DFT results

1. In dangling bond (backed by two P and one O) with added OH near the interface of Al2O3 on In-terminated InP(001), 0.4 Å into the InP from interface 1, its upper cation-terminated (001) face against Al$_2$O$_3$: HISS (remark: one site in one model; includes a wider rearrangement of the stack; the site was built around H, so may be tight; a lower structure may be missing; the passivant also bonds to other atoms; not checked against measurements) binding energy (positive if bound) relative to a free OH radical, Fermi level at the VBM of InP 2.55 eV, energy released on binding a free OH radical, Fermi level at the middle of the InP band gap 3.40 eV